formula  symmetry  case  expt.  method  calculated energy band gap [eV]
TiSiO4  Cmmm, orthorhombic  on the lattice of SnSiO4  -  HSE06 hybrid DFT  2.44
SnSi5C4Ge2  P3m1, trigonal  +0.5% biaxial strain in the (10-10) plane  -  rev-vdW-DF2  0.00
WMoSeTe3  -  sheet  -  HSE06 hybrid DFT  1.63
LuNi2B2C  I4/mmm, tetragonal  -  band gap = 0 eV (a metal, no gap)  r2SCAN meta-GGA  0.00
CsPbCl3  R3m  +0.5% biaxial strain in the (0001) plane  -  GW (G0W0@PBE)  3.18
CuSn3  P63/mmc  -  -  r2SCAN meta-GGA  0.00
ordered Ge0.5Sn0.5O  P4mm, tetragonal  -  -  PBE0@PBE  2.22
Cs2ClBr  Fm-3m  -  -  RPBE  5.31
Ta3NbO10  Pm  -2.4% biaxial strain in the (001) plane  -  PBE0@PBE  4.74
CaBr2  Pnnm, orthorhombic  on the lattice of CaCl2  -  DFT (PBEsol)  4.19
wurtzite GaAs  P63mc  -  GaAs (phase not stated): band gap = 1.43 eV (E0 gap)  DFT (PBEsol)  0.44
ordered HfS1.5Se0.5  P3m1, trigonal  -  -  HSEsol  1.32